AlSrSiH [P$\bar{3}$m1, trigonal]
functional: HSE06+D3
net moment: 0.00 μB per atom